First-principles data

## Cu(110) + 2.8 H/nm² (adsorbed on the bare surface), removal of one surface atom as Cu(g), A = 0.72 nm² per surface cell
r²SCAN+rVV10 results
remark: not checked against measurements; an upper bound
lowest-energy removal cost among the sites examined, any ligands taken off the surface: 4.52 eV